Computed values

Task: estimate the PBE0-D3(BJ)/SMD//B3LYP-D4 result for the aqueous cleavage of the Ge-Si bond of GeH(OH)2-SiH3 (a cluster model of SiGe) by water (3 further explicit waters, in pure water, direct path with no adduct) (remark: this method missed its lab check; in ωB97M-V/SMD it lies below a neighboring minimum, so is no barrier from that side).
Answer: ΔG‡ of TS2 (2 H transfers) measured from the separated reactants at 25 °C 143.1 kJ mol⁻¹

Task: estimate the r²SCAN result for P substituting for W at the (114)[1-10] symmetric tilt grain boundary in C11b WSi2 (substituting for W 2.1 Å from the boundary plane, one solute atom per 0.82 nm²) (remark: not checked against measurements).
Answer: E_seg relative to a substitutional site in bulk WSi2 (negative if bound) -2.08 eV

Q: What does r2SCAN-D4/SMD//B3LYP-D4 with 12 explicit outer waters give for the reaction [Cu(H2O)4]⁺ + C6H4N3⁻ ⇌ [Cu(C6H4N3)(H2O)] + 3 H2O in aqueous solution (ligand, in any protonation state: benzotriazole) (remark: the same calculation in ωB97M-V/SMD missed its lab check; the method's mean absolute error on like measurements is 1.9 log units)?
A: The binding constant expressed as log10 K at 25 °C is 10.0.

Task: estimate the RPBE on r2SCAN geometries result for Rh_Ta in a-TaN (mean over sites) (remark: not checked against measurements; a learned potential made the glass; only 2 sites gave a value; sites were chosen for an easy hop of the host's atom).
Answer: binding energy with an adjacent tantalum vacancy, positive when binding is favorable -0.56 eV and Ea(vacancy hop) − Ea(Ta self-hop), from barrier difference minus vacancy binding -0.69 eV

Task: estimate the PBEsol + defect scattering theory result for C_i in Re2Al (No. 139) (remark: not checked against measurements).
Answer: average residual resistivity per at.% over crystal directions, dilute limit 19.5 μΩ cm per at.%

Task: estimate the r²SCAN result for Cs4Au7Sn2 (No. 166) (r2SCAN structure).
Answer: ⟨vF⟩ 5.56 ×10⁵ m/s

Task: estimate the optB88-vdW//rev-vdW-DF2 result for CO2* dissociation to CO* + O* on O/Ru(0001) with an initial coverage of 5.9 O atoms/nm² (1.02 nm² cell) (remark: not checked against measurements).
Answer: reaction energy E_rxn, non-interacting separate adsorbates -0.70 eV

Task: estimate the r2SCAN+rVV10 result for C2H6 on Mo(110) with one threefold-hollow O per two surface Mo atoms in a (2×1) arrangement (coverage 0.89 per nm², intact).
Answer: nearest nonbonded approach of adsorbate H to surface Mo 2.74 Å, largest-magnitude change in C-H bond length on adsorption (signed) 0.011 Å and maximum change in C–C bond length upon adsorption -0.004 Å

Task: estimate the HSE result for an O vacancy near the interface of amorphous Al2O3 on amorphous In3GaZn2O8 (2.8 Å into the amorphous In3GaZn2O8 from interface 2, at a site bonded to 1 Ga + 1 In + 1 Zn) (remark: one site in one model; one charge is only metastable; the glass itself may hold the carrier; includes a wider rearrangement of the stack; not converged with the cell's size; a lower structure may be missing; this method missed its lab check; includes rebonding).
Answer: ΔQ (+2/0) 44.2 amu^½ Å

Q: What does scalar-relativistic PBE0 give for a neutral Cu atom interacting with a neutral Tc atom in vacuum (lowest electronic state found, relative to the separate atoms) (remark: not checked against measurements)?
A: The potential energy of interaction with the atoms 0.7 Å apart is 561.4 eV, the potential energy of interaction with the atoms 0.8 Å apart is 322.1 eV, the potential energy of interaction with the atoms 0.9 Å apart is 193.3 eV, the potential energy of interaction with the atoms 1 Å apart is 119.0 eV, the potential energy of interaction with the atoms 1.1 Å apart is 73.98 eV and the potential energy of interaction with the atoms 1.2 Å apart is 46.27 eV.

Task: estimate the DD-r2SCAN result for Be_C in diamond (C) (net spin 2 μB at charge 0 and 1 μB at charge -1) (remark: the spin is unsure; the carrier changes its orbital on the way; from an extrapolated curve; such barriers missed their lab check, and real ones can be far lower).
Answer: hole capture barrier Eb (classical, CCD, initial charge state q = -1) 1.06 eV

Q: What does r2SCAN+rVV10 give for wurtzite-structure GaN with 33.3% of its cation sites occupied by Y ((0001) film at -2% biaxial strain, one quasi-random Ga32Y16N48 cell)?
A: The mean net Bader charge of Ga is 1.62 e, the mean net Bader charge of Y is 1.97 e and the mean net Bader charge of N is -1.74 e.

Task: estimate the r2SCAN+rVV10 result for Mo(NMe2)4 adsorbed on bare Cu2O(111) (coverage 0.81 per nm², intact) (remark: partly dissociated, with a bond stretched by over 18%).
Answer: deformation energy of the surface 1.10 eV, energy cost of distorting the adsorbate from its free geometry to its adsorbed geometry 3.06 eV, interaction energy of the deformed adsorbate and surface -7.54 eV and nonlocal correlation contribution to the adsorption energy (dispersion) -1.09 eV

Task: estimate the HSE result for Sc_Ca in alpha-CaF2 (remark: less sure for a partly filled d or f shell; the host's gap may be too narrow; this method missed its lab check).
Answer: (+/0) charge transition level above the VBM 7.59 eV and (+/0) charge transition level below the CBM 1.86 eV

Q: What does PBEsol + Boltzmann transport give for Si-terminated fluorite CoSi2(111) roughened by a compact island of about half a monolayer of its own atoms (cut with its top layer 0.77 Å above the next (Co) layer, 147 Å² surface cell) (remark: the same calculation in r2SCAN missed its lab check on pure metals)?
A: The non-specularity 1 − p of electron scattering (0 if specular) is 0.758 and the dρ/d(1/t) per surface in the thick-film limit is 14.09 μΩ cm nm.

Task: estimate the scalar-relativistic CCSD(T) result for a neutral Hf atom interacting with a neutral Au atom in vacuum (lowest electronic state found, head-on collision, by centre-of-mass energy) (remark: not checked against measurements; lacks spin-orbit coupling, which matters here; less sure, as one determinant describes the pair poorly).
Answer: apsis of the collision at 30 eV 1.492 Å

Q: What does GGA-PBEsol give for the band of the N-C stretch of CH2 bonded to C and N (mixed with the rock of CH3 bonded to C; C-C stretch of CH3 bonded to C; the lower in wavenumber of 2 such; one mode per cell) at the reacting site after the step Si-H* + Hf(NEtMe)4 → Si-Hf(NEtMe)3* + HNEtMe on 2×1-reconstructed (100) face of silicon with one hydrogen atom chemisorbed on every dimer atom (1.2 nm² cell) (remark: not checked against measurements; the product may have lower forms)?
A: The absolute IR intensity A per cell (E-field perpendicular to the surface) is 0.1 km/mol.

Task: estimate the r²SCAN result for an O atom (bonded to 2 In and 1 Zn; 3.82 Å from the defect) at interstitial H (charge -1; as H on metal; nearest metals In at 1.9 Å, In at 1.9 Å, In at 3.1 Å, Zn at 3.1 Å and Zn at 3.2 Å) in amorphous oxide of In and Zn in the atomic ratio 1:2 (remark: not checked against measurements; a learned potential made the glass; usually not the lowest form at this charge; without the cell's charged background, about 0.2 eV higher per unit of positive charge; with the core hole its sign may differ).
Answer: ΔEB(O 1s, initial state) with respect to the pristine-film O average -0.63 eV and initial-state chemical shift of the O 1s XPS binding energy from the same atom's defect-free value -0.01 eV

Task: estimate the r2SCAN+rVV10 result for an O atom (bonded to C; accepting an H bond from O; one of 2 alike) of intact adsorbed W(CO)6 on hydroxylated m-HfO2(-111) slab with 2.3 singly coordinated and 2.3 bridge-bonded OH groups per nm² of surface (coverage 0.76 per nm²) (remark: a bond of the surface opens).
Answer: bond length d(O-C) 1.16 Å, d(H···A) of the H-bond accepted from O 2.07 Å and vertical distance above the highest heavy atom of the adsorbate-free surface 2.2 Å

Q: What does PBEsol ΔSCF on r2SCAN+rVV10 geometries give for a C atom (bonded to H and 2 C, and to Ir of the surface; C-C 1.42 to 1.49 Å, C-surface Ir 2.23 Å) of intact adsorbed pyrrole on 0.25 ML O(fcc)/Ir(111)-(2×2) (coverage 0.98 per nm²) (remark: not checked against measurements; a bond of the surface opens)?
A: The core-level C 1s binding-energy shift (relative to C bonded to H and 2 C in gaseous pyrrole, after adding the adsorbate-free surface's work function) is 0.11 eV.

Q: What does HSE06 on r2SCAN geometries give for an O atom (neighbours Ga at 1.85 Å (which has 3 O), In at 2.07 Å (6 O), In at 2.08 Å (5 O); 2.69 Å from the defect) at an O vacancy holding one H (charge +1; as H on metal; the missing O was bonded to 2 Ga and 1 Zn; nearest metals Ga at 1.8 Å, Zn at 2.0 Å, Ga at 2.8 Å, In at 2.9 Å and In at 3.4 Å) in amorphous InGaZnO4 (remark: such values missed their lab check; a learned potential made the glass; includes a lasting rearrangement of the glass)?
A: The oxygen-17 quadrupolar coupling C_Q is 5.25 MHz and the electric field gradient asymmetry parameter is 0.21.

Task: estimate the ωB97M-V/SMD//B3LYP-D4 result for the second transition state in the aqueous cleavage of the Si-N bond of Si(OH)3-N(SiH3)2 (a cluster model of silicon nitride) by water (helped by NH4⁺) (3 further explicit waters, etchant at 1 mol/L, associative path; at this point: Si-N breaks and 2 H transfers).
Answer: Wiberg bond order between the central Si and the leaving N 0.38, IAO partial charge of the central Si 1.85 e and net atomic charge of the leaving N from IAO population analysis -1.10 e

Task: estimate the RPBE//rev-vdW-DF2 result for SiClI3 on Si-terminated h-MoSi2(10-11) (remark: the same calculation in rev-vdW-DF2 missed its lab check).
Answer: adsorption energy, with more negative values meaning stronger binding 0.32 eV and formation energy relative to HCl(g), SiH4(g), HI(g) and H2(g) -2.08 eV

Q: What does r2SCAN+rVV10 give for O-covered Cu(111) at a coverage of 18.2 O atoms/nm², starting from the clean surface (0.66 nm² cell) (remark: a rebuilt layer, which a real surface needn't reach; r2SCAN+rVV10's magnetism here may be an artefact)?
A: The back bonds broken per computational cell is 45.

Q: What does r2SCAN-D4//ωB97X-D3(BJ) give for the gas-phase dissociative ionization e⁻ + BCl2(acac) → BCl(acac)⁺ + Cl + 2 e⁻ (acac: acetylacetonato) (remark: not checked against measurements)?
A: The thermochemical threshold at 0 K is 9.50 eV.

Q: What does r2SCAN-D4//PBE0-D3(BJ) give for the gas-phase reaction CH3CHO → CH3CO + H (remark: not checked against measurements)?
A: The ΔrH(298 K) is 357.0 kJ mol⁻¹.

Q: What does PBE0-D3(BJ)//ωB97X-D3(BJ) give for the gas-phase dissociative electron attachment e⁻ + SiH2Me2 → SiH2Me⁻ + CH3 (remark: not checked against measurements)?
A: The thermochemical threshold at 0 K is 2.68 eV.

Q: What does ωB97M-V//ωB97X-D3(BJ) give for gaseous Ir(acac)(C2H4) (name: (acetylacetonato)(ethylene)iridium) (remark: not checked against measurements)?
A: The vertical IP is 6.89 eV, the adiabatic ionization energy (AIE) is 6.79 eV, the EA_vert is 0.34 eV, the adiabatic electron affinity is 1.24 eV and the vertical detachment energy (VDE) of the anion is 1.77 eV.

Q: What does DD-RSH-CAM give for La_Al in normal spinel MgAl2O4 (remark: the carriers may be the host's own)?
A: The ZPL energy for electron capture by the +1 charge state is 7.37 eV, the dFC (electron capture, initial charge state +1) is 1.34 eV, the average phonon energy for electron capture in charge state +1 is 72 meV, the lower-bound Huang-Rhys factor for capture of an electron by the defect with charge +1 is 18.6, the classical electron capture barrier for charge state +1 is 6.81 eV and the luminescence band maximum for radiative capture of an electron by the defect with charge +1 is 6.03 eV.

Q: What does PBE0-D3(BJ)//ωB97X-D3(BJ) give for gaseous ZrEtCl⁻ (doublet, anion of: chloro(ethyl)zirconium)?
A: The electronic energy of the S = 3/2 state relative to the S = 1/2 state is 0.06 eV.

Q: What does ωB97M-V/SMD//B3LYP-D4 give for the first transition state in the aqueous cleavage of the Si-Cl bond of Si(SiH3)3-Cl (a cluster model of silicon after a halogen's etch) by HF (3 further explicit waters, etchant at 1 mol/L, associative path; at this point: Si-F forms)?
A: The Wiberg bond order between the central Si and the leaving Cl is 0.70, the IAO partial charge of the central Si is 0.27 e, the net atomic charge of the leaving Cl from IAO population analysis is -0.46 e and the bond order (Wiberg) of the nascent Si–F bond is 0.11.

Task: estimate the ωB97X-D3(BJ) result for gaseous GeMe2⁻ (doublet, anion of: dimethylgermanium).
Answer: Hirshfeld charge of the germanium atom -0.38 e, net charge on each methyl ligand from Hirshfeld population analysis -0.31 e, Hirshfeld atomic spin population of germanium 0.83 and sum of Hirshfeld atomic spin populations within each CH3 ligand 0.08